DFT results

We ran r²SCAN+rVV10 on the clean Rh(100) surface after uptake of 27.9 F atoms/nm² (lateral cell area of 1.15 nm²) (remark: a rebuilt layer, which a real surface needn't reach; its electronic state is in doubt; r2SCAN+rVV10's magnetism here may be an artefact) and found that its back bonds broken per computational cell is 55.
We ran r2SCAN on an O atom (neighbours In at 2.14 Å (which has 5 O), In at 2.24 Å (6 O), In at 2.26 Å (5 O), In at 2.30 Å (6 O)) in amorphous In-Ga-Zn oxide (In:Ga:Zn = 2:1:3) (defect-free, quenched sample 4) (remark: not checked against measurements; a learned potential made the glass) and found that its ΔE$_B$(O 1s, initial state) with respect to the pristine-film O average is 0.15 eV.
We ran HSE06 on interstitial O near the interface of amorphous HfO2 on amorphous Al2O3 (0.9 Å into the amorphous Al2O3 from interface 2, bonded to 2 O at charge +2, bonded to 2 Al + 2 Hf at charge -2) (remark: one site in one model; its depth differs with its charge; this method missed its lab check) and found that its one third of the trace of the 17O hyperfine tensor A, atom with the most spin, charge state +1 is -67.9 MHz.
When the reaction Al(iPr-amd)Cl2* → Al(iPr-amd)Cl* + Cl* on Al-terminated NiAl(100) (iPr-amd: N,N'-diisopropylacetamidinate) is calculated with RPBE//rev-vdW-DF2 (remark: this method puts whole depositions too far uphill), the reaction energy with each species adsorbed separately is -0.55 eV.
When CO adsorbed on Al/Rh-terminated RhAl(110) precovered with 11.9 Al per nm² (1.01 nm² cell) is calculated with r²SCAN+rVV10//rev-vdW-DF2 (remark: the same calculation in rev-vdW-DF2 missed its lab check on clean surfaces; the surface itself rearranges), the adsorption energy E$_{ads}$ (negative = bound) is -0.92 eV and the adsorption energy penalty vs. the clean surface (positive = weaker binding) is 1.14 eV.
We ran RPBE on r²SCAN+rVV10 geometries on a shorted capacitor of polar (Pca21) HfO2 (001) between C-ended TiC(111) electrodes (8 cation planes thick, rock-salt TiC strained to fit the film, single domain, polarization counted from cubic fluorite) (remark: the same calculation in r2SCAN+rVV10 missed its lab check; an electrode reconstructed; an interface reacted; includes any change in the interface's bonding) and found that its ΔΦ$_B$ for electrons (P away from electrode − P toward electrode) is -1.15 eV.
When SiH$_3$Cl* → SiH$_3$* + Cl* on Si-terminated Mo$_3$Si(110) with 8.9 Cl nm⁻² preadsorbed (simulation cell of 1.35 nm² in the surface plane) is calculated with harmonic transition-state theory on optB88-vdW//rev-vdW-DF2 (remark: the same calculation in rev-vdW-DF2 missed its lab check on clean surfaces' barriers; the saddle has no imaginary mode on a rigid slab; the layer rearranges into a higher form than its reference, and a lower one may exist; DFT didn't follow the whole path), the log10(k$_f$/s⁻¹) at 200 °C is -21.1, the log10(k$_f$/s⁻¹) at 300 °C is -15.7, the log10(k$_f$/s⁻¹) at 400 °C is -11.9 and the log10 γ (reaction probability per gas-phase collision with the surface, no blocking by the layer, 300 °C) is -28.2.
We ran rev-vdW-DF2 on an ordered monolayer of the phosphonic acid C4H11O3P (R-PO(OH)2 → RPO3H* + ½ H2, R = butyl) on adsorbate-free Pt(111) surface (grafting density 5 molecules/nm², 1 per simulation cell) (remark: not checked against measurements; includes a rearrangement of the surface) and found that its reaction energy per molecule relative to the uncoated surface and gas-phase molecules (negative = favorable) is -1.05 eV and its areal reaction energy ΔE/A (uncoated surface and gas as reference, ΔE < 0 favorable) is -5.3 eV/nm².